PBEsol on HSE06 geometries run on AlN, H_i–Ti_Al center, charge -1, spin 1/2, about Cs symmetry, nucleus: Al with 4 N at 1.83 to 1.91 Å, 3.17 Å from the atom with the most spin, mean of 2 alike (remark: the isotropic part lacks core polarization) finished: ²⁷Al Fermi contact coupling A_iso = 36.8 MHz, axial part b of the aluminum-27 hyperfine interaction (A∥ = A_iso + 2b) = 1.70 MHz